Crystal & Symmetry & System & Method & Remark & Result \\
\hline
gaseous W(OH) & - & name: hydroxotungsten & PBE0-D3(BJ)//ωB97X-D3(BJ) & not checked against measurements; a ground state's spin is unsure; this method's vertical and adiabatic electronic energies are in an impossible order, so at least one is poor & adiabatic EA 0.93 eV \\
the gas-phase ligand exchange SiH(CH3)3 + GeH4 → SiH2(CH3)2 + GeH3CH3 & - & - & ωB97X-D3(BJ) & - & entropy of reaction at 298 K and 1 bar 18.0 J/(mol K); ΔZPE of reaction 2.8 kJ mol⁻¹ \\
reaction RhCp(CO)2* → Rh(CO)2* + (Cp)* on Rh(211) precovered with 11.2 H per nm² & - & 1.78 nm² cell & harmonic transition-state theory on r2SCAN+rVV10//rev-vdW-DF2 & the same calculation in rev-vdW-DF2 missed its lab check on clean surfaces' barriers; an adsorbate's ring lies on the surface, and has nearly left its metal; only an estimate, as no saddle converged; the slab's lower magnetic state isn't used; may be too fast, as any rise to the separated fragments isn't counted & log10 of the forward rate coefficient in s⁻¹ at 200 °C 4.8; log10 of the forward rate coefficient in s⁻¹ at 300 °C 6.3; log10 of the forward rate coefficient in s⁻¹ at 400 °C 7.3 \\
monoclinic Al$_{7}$BN$_{8}$ & Cm & Ar interstitial ($\mathrm{Ar_{i}}$), an ordered alloy & DD-RSH-CAM & the carriers may be the host's own; a lower state may be missing; this method missed its lab check & max. stable charge state q 4 e; lowest stable charge state -2 e \\
Ta in fcc Ir (at the Σ5 (001) twist GB) & - & substituting for Ir, 2.71 solute atoms per nm² & r2SCAN + Landauer transport & this method missed its lab check on pure metals' clean boundaries; may not be converged & RA_doped − RA_clean 0.156 fΩ m²; area-normalized resistance 0.760 fΩ m²; mean electron reflectivity 60.6 %; specific Landauer conductance (per unit area) 0.7977 ×10¹⁵ S/m² \\
Si2H6 adsorbed on Si-terminated tetragonal MoSi2(112) precovered with 2.4 (CH3)3CN per nm² & - & 1.65 nm² cell & optB88-vdW//rev-vdW-DF2 & the same calculation in rev-vdW-DF2 missed its lab check on clean surfaces; the clean surface's cell may differ in width & ΔΔE_ads vs. clean surface (positive = weaker binding) 0.00 eV \\
gas-phase protolysis Si(CH$_{3}$)$_{2}$(N(CH$_{3}$)$_{2}$)(OCH$_{3}$) + CH$_{3}$OH → Si(CH$_{3}$)(N(CH$_{3}$)$_{2}$)(OCH$_{3}$)$_{2}$ + CH$_{4}$ & - & - & ωB97M-V//ωB97X-D3(BJ) & - & ΔH$_{r}$(T = 298 K) -119.7 kJ mol⁻¹; Gibbs free energy of reaction at 100 °C and 1 bar -109.0 kJ mol⁻¹; Gibbs free energy of reaction at 200 °C and 1 bar -105.4 kJ mol⁻¹; Gibbs free energy of reaction at 300 °C and 1 bar -101.5 kJ mol⁻¹; Gibbs free energy of reaction at 400 °C and 1 bar -97.5 kJ mol⁻¹ \\
3C-SiC & F$\bar{4}$3m & complex formed by a B dopant on a C site and a B dopant on a Si site ($\mathrm{B_{C}}$–$\mathrm{B_{Si}}$), 3C polytype, charge +1, C3v symmetry, local vibrational mode: the highest of 2, degenerate, in a phonon gap & PBEsol at r2SCAN's lattice & its lab check passed, but had no case like this; may depend on the cell's size and k-points & harmonic frequency ω 676 cm⁻¹ \\
cubic In$_{2}$O$_{3}$ & - & complex formed by an In monovacancy and an O monovacancy ($\mathrm{V_{In}}$–$\mathrm{V_{O}}$), on the In site with 6 O neighbours at a mean 2.19 Å, net spin 1 μB at charge +2 and 0 μB at charge +1 & DD-r2SCAN + one-dimensional multiphonon theory with HSE06 coupling & one charge is never the lowest (negative U); other routes probably dominate; such values missed their lab check badly, and real capture can be far faster & σ$_{n}$(T = 300 K) for direct multiphonon capture of an electron at a defect of charge +2 6.7e-17 cm² \\
aqueous peracetic acid oxidizing the Si-Si bond of the SiGe model cluster SiF$_{3}$-Si(GeH$_{3}$)$_{3}$ & - & 3 further explicit waters, etchant at 1 mol/L, multistep oxidation & LC-ωPBE-D3(BJ)/SMD//B3LYP-D4 & this method missed its lab check & Δ‡G at 25 °C (greatest increase from the reactants or any preceding local minimum) 63.8 kJ mol⁻¹; log10 of the per-bond transition state theory rate in s⁻¹ at 25 °C in 1 M etchant 1.6 \\
bare InP(110) & - & C atom (in C2H6N; bonded to 3 H and N; one of 2 alike) of reacted Sn(NMe2)4 (split into C6H18N3Sn (on In) and C2H6N (on P)), coverage 0.68 per nm² & PBEsol ΔSCF on r2SCAN+rVV10 geometries & not checked against measurements; other products may be lower & C 1s XPS peak shift in binding energy, referenced to the C site bonded to 3 H and N in the gas-phase TDMASn precursor -0.58 eV \\
reaction Ru(tmm)(CO)3* → Ru(CH2C(CH)CH2)(CO)3* + H* on Ru(10-15) precovered with 2.4 tmm per nm² & - & 1.69 nm² cell, tmm: trimethylenemethane & harmonic transition-state theory on r2SCAN+rVV10//rev-vdW-DF2 & the same calculation in rev-vdW-DF2 missed its lab check on clean surfaces' barriers; the barrier may be far too high, as the path may not begin at the reactant's lowest pose; may be too fast, as any rise to the separated fragments isn't counted & log10 of the unblocked reaction probability per gas-surface encounter at 300 °C (no blocking by the layer) 0.0 \\
In-Ga-O in the amorphous phase (In:Ga at. ratio 1:2) & - & O atom (bonded to 2 Ga; to 3 Ga without the defect; 2.69 Å from the defect) at an O vacancy holding two H (charge 0; as two H on metals; the missing O was bonded to 3 Ga; nearest metals Ga at 1.9 Å, Ga at 2.3 Å, Ga at 2.7 Å, Ga at 3.0 Å and Ga at 3.3 Å) & DFT (r2SCAN) & not checked against measurements; a learned potential made the glass; includes a lasting rearrangement of the glass; with the core hole its sign may differ & initial-state chemical shift of the O 1s binding energy from its mean in the defect-free film -0.24 eV; initial-state ΔBE(O 1s) vs. the same atom without the defect -0.12 eV \\
reaction Hf(cyclo[CCHCHCHCH])Cl3* → HfCl3* + cyclo[CCHCHCHCH]* on Si-terminated HfSi(210) (axes b < c < a) & - & - & harmonic transition-state theory on RPBE//rev-vdW-DF2 & the saddle has no imaginary mode on a rigid slab & 300 °C reverse rate constant per site at unit coverages, log10(k/s⁻¹) 7.2 \\
zinc-blende AlAs & F$\bar{4}$3m & complex formed by a Be dopant on an Al site and an As monovacancy ($\mathrm{Be_{Al}}$–$\mathrm{V_{As}}$), in its lowest form at each charge & hybrid DFT (HSE06) & not checked against measurements & (2+/0) level relative to the valence band maximum 0.67 eV; pressure coefficient of ε(+2/0) − E$_{V}$ -92 meV/GPa; rate of change with pressure of E$_{C}$ − E$_{T}$ for the (+2/0) level 71 meV/GPa \\
Ga-Zn-O in the amorphous phase (Ga:Zn at. ratio 2:1) & - & O atom (bonded to 2 Ga and 1 Zn; 2.94 Å from the defect) at interstitial H (charge -1; as H on metal; nearest metals Ga at 1.5 Å, Ga at 3.3 Å, Zn at 3.3 Å, Ga at 3.3 Å and Ga at 3.4 Å) & DFT (r2SCAN) & such values missed their lab check; a learned potential made the glass; usually not the lowest form at this charge; includes a lasting rearrangement of the glass & C_Q(¹⁷O) 5.67 MHz; EFG asymmetry parameter η 0.21 \\
rupture of the Sc-N linkage in the Sc(OH)F(H$_{2}$O)-NHSc(OH)$_{2}$(H$_{2}$O) cluster (a model of ScN) by H$_{2}$O$_{2}$ with its O-O bond intact, in water & - & 3 further explicit waters, etchant at 1 mol/L, an alternative to the lowest path found, a path on which the metal first binds the new group & LC-ωPBE-D3(BJ)/SMD//B3LYP-D4 & this method missed its lab check; the metal has fewer neighbors than in many solids, so may react far more easily than its film; the metal may hold too few waters; ωB97M-V's barriers on metals are below measured ones; forms with a further bridge, which can be much lower, were left out & Δ‡G at 25 °C (greatest increase from the reactants or any preceding local minimum) 51.1 kJ mol⁻¹ \\
rhombohedral LaAlO$_{3}$ & - & complex formed by a N dopant on an O site and a Si dopant on an Al site ($\mathrm{N_{O}}$–$\mathrm{Si_{Al}}$), charge 0, C1 symmetry, local vibrational mode: the only one, mainly a stretch of Si-N & RPBE at r2SCAN's lattice & its lab check passed, but had no case like this & harmonic frequency ω 854 cm⁻¹ \\
oxidation of the Si–Ge bond in the SiGe cluster model Si(OH)$_{3}$-Ge(SiH$_{3}$)$_{3}$ by H$_{2}$O$_{2}$ in aqueous solution & - & 3 further explicit waters, etchant at 1 mol/L, multistep oxidation & r2SCAN-D4/SMD//B3LYP-D4 & this method missed its lab check; in ωB97M-V/SMD it lies below a neighboring minimum, so is no barrier from that side & ΔG‡(TS1) vs. separated reactants (Si–O formation + H transfer, 25 °C) 53.7 kJ mol⁻¹ \\
alpha-Al2O3 & R-3c & C on Al's site next to Ca on Al's site, charge -3, C1 symmetry, local vibrational mode: the only one found about its light atoms & DFT (r2SCAN) & its lab check passed, but had no case like this & harmonic isotope shift ν(¹³C) − ν(¹²C) for substitution of the defect C atom -22.7 cm⁻¹; ¹⁶O → ¹⁸O isotope shift of the harmonic frequency for an O atom 1.41 Å from the defect C atom -20.0 cm⁻¹ \\
C-type Sc$_{2}$O$_{3}$ & - & complex formed by a Mg dopant on a Sc site and a N dopant on an O site ($\mathrm{Mg_{Sc}}$–$\mathrm{N_{O}}$), in its lowest form at each charge & hybrid DFT (HSE06) & the supercell may bias an open shell's anisotropy; not checked against measurements & (dE_f/dε_∥)_min over orientations, (001) biaxial strain, tension positive, q = +3, E$_{F}$ = E$_{VBM}$ -128 meV/%; maximum dE_f/dε over defect orientations for biaxial tensile strain in the (001) plane, q = +3, E$_{F}$ at the VBM -89 meV/%; rate of change of the formation energy with uniaxial-stress tensile strain along [110], q = +3, Fermi energy at the valence band edge, lowest value over orientations -81 meV/%; maximum strain derivative of the defect formation energy over orientations, uniaxial tension along [110], charge state +3, Fermi level at the VBM -17 meV/% \\
orthorhombic Si$_{2}$N$_{2}$O & Cmc2$_{1}$ & complex formed by an Al dopant on a Si site and a C dopant on a N site ($\mathrm{Al_{Si}}$–$\mathrm{C_{N}}$), charge 0, C1 symmetry & HSE06 at r2SCAN's lattice & - & ⟨d(C–Si)⟩ over 2 Si neighbors of the defect C 1.832 Å \\
In-Ga-Zn oxide (amorphous, 10:1:1 metal atomic ratio) & - & O atom (bonded to 4 In at 2.10 to 2.28 Å), defect-free, quenched sample 6 & DFT (r2SCAN) & such values missed their lab check; a learned potential made the glass & C_Q(¹⁷O) -1.70 MHz; EFG asymmetry parameter η 0.84 \\
N-on-O substitutional defect near the amorphous HfO$_{2}$/amorphous In$_{3}$GaZn$_{2}$O$_{8}$ heterointerface & - & 2.6 Å into the amorphous In3GaZn2O8 from interface 1 & HISS & one site in one model; a metastable level in HSE06; the glass itself may hold the carrier; includes a wider rearrangement of the stack; its depth differs with its charge; the same calculation in HSE06 missed its lab check & Fermi level above the amorphous In$_{3}$GaZn$_{2}$O$_{8}$ VBM at which charge states +4 and +3 have equal formation energy 2.65 eV; Fermi level above the amorphous In$_{3}$GaZn$_{2}$O$_{8}$ VBM at which charge states +3 and +2 have equal formation energy 2.64 eV \\
Mg_4 cluster on the clean W-terminated WC(0001) surface & - & lowest form found, unreacted with the surface & DFT-PBEsol & the same calculation in r2SCAN+rVV10 missed its lab check; the program warned about an electronic state & single-atom removal energy, referenced to an isolated adatom on the surface 0.36 eV \\
Si(110), with one H on each top Si atom, then modified (added HCl: 0.8 per nm²) & - & recoil ejection of H from the surface, kick along the outward normal to the H atom, which has 1 H-Si bond to the surface and is outermost, 1.25 nm² cell at 0 K, one trajectory after a recoil of 3.875 eV & r2SCAN molecular dynamics & - & sphere-integrated magnetic moment on the H after 2.08 fs 0.00 μB; sphere-integrated magnetic moment on the H after 4.75 fs 0.00 μB; sphere-integrated magnetic moment on the H after 8.68 fs 0.31 μB; sphere-integrated magnetic moment on the H after 14.18 fs 0.35 μB \\
reactant complex of the gas-phase abstraction Ru(EtCp)(dmpd) + F → Ru(cyclo[C(CH2CH2)CHCHCHCH])(dmpd) + HF & - & doublet; dmpd: 2,4-dimethylpentadienyl & ωB97M-V//ωB97X-D3(BJ) & not checked against measurements & enthalpy minus the summed enthalpies of the isolated reactants, all at 298 K -245.7 kJ mol⁻¹ \\
(111) surface of TiN with a full NH overlayer where the next nitrogen layer would lie & - & Cl atom (in BCl2; bonded to B; accepting 2 H bonds from N; one of 2 alike) of the adsorbed product of the step N-H* + BCl3 → N-BCl2* + HCl, coverage 1.08 per nm² & r2SCAN ΔSCF on r2SCAN+rVV10 geometries & its lab check passed, but had no case like this; an idealized termination; the product may have lower forms; the hole is probably overscreened in this small cell & Cl 2p3/2 core-level binding energy (CLBE, Fermi-level reference, aligned to one measured peak) 200.28 eV \\
gaseous RhCp(NCMe) & - & name: (acetonitrile)(cyclopentadienyl)rhodium & binary-encounter-Bethe (BEB) theory on G0W0 levels//ωB97X-D3(BJ) & not checked against measurements & total electron-impact ionization cross section Q$_{ion}$(8 eV) 0.0933 Å²; total electron-impact ionization cross section Q$_{ion}$(10 eV) 1.12 Å²; total electron-impact ionization cross section Q$_{ion}$(12 eV) 2.63 Å²; total electron-impact ionization cross section Q$_{ion}$(15 eV) 5.48 Å²; total electron-impact ionization cross section Q$_{ion}$(20 eV) 11.0 Å²; total electron-impact ionization cross section Q$_{ion}$(30 eV) 18.6 Å² \\
gas-phase ligand exchange between HfHCl$_{3}$ and SiH$_{4}$ to form HfH$_{2}$Cl$_{2}$ and SiH$_{3}$Cl & - & - & ωB97M-V//ωB97X-D3(BJ) & not checked against measurements; the saddle lies below the separated products & Δ‡H at 298 K (singlet PES, referenced to separated reactants) 102.6 kJ mol⁻¹ \\
orthorhombic YCoGe$_{2}$ (yttrium cobalt germanide) & Cmcm & - & RPBE & not checked against measurements & S$_{F}$, summed over both spins 22.4 Å⁻²; average carrier speed at the Fermi level 5.41 ×10⁵ m/s; electronic density of states at the Fermi energy, N(E$_{F}$) 0.496 states/(eV atom) \\
aqueous reaction Br2 + Si2H6 → SiH3Br + SiH3Br & - & undissociated molecules at 1 mol/L in pure water, no explicit solvent & ωB97M-V/SMD//B3LYP-D4 & checked against only a few measurements & free energy of reaction ΔG$_{r}$ (T = 25 °C) -277.2 kJ mol⁻¹; electronic energy difference ΔE$_{el}$ (products minus reactants) -278.7 kJ mol⁻¹ \\